formula & case & theory & remark & W 4f7/2 BE (vs. E_F, one-point calibration to experiment) [eV] & W 4f7/2 core-level shift with respect to the substrate line [eV] \\
\hline
clean W(110) & surface W atom (bonded to 10 W, and to N of the adsorbate; 0.1 Å above the adsorbate-free surface's top heavy atom; one of 2 alike) beside reacted Sn(NMe2)4 (split into C4H12N2Sn (on W) and 2 × C2H6N (on W)), surface coverage 0.88 nm⁻² & PBEsol ΔSCF on r2SCAN+rVV10 geometries & its lab check passed, but had no case like this; other products may be lower & 31.21 & -0.18 \\